Computed values

[GGA-PBE] Ir3Pd (Pm-3m): longitudinal sound speed in the polycrystalline material = 5.017 km s⁻¹, transverse sound velocity v_t of the polycrystalline aggregate = 2.695 km s⁻¹, Debye temperature from elastic constants = 366.1 K
[MACE-MPA-0+D3(BJ) (machine-learned potential)] AlIn5Ga2Te3Se5 (Pm): atomic volume = 30.0 Å³ per atom
[rev-vdW-DF2] H5P3O10 (P-1): atomic volume = 9.2 Å³ per atom
[DFT-LDA] germanium(IV) sulfide (GeS2) (P4_2/nmc), 2D slab, 1 layer: cleaving energy = 0.27 J m⁻²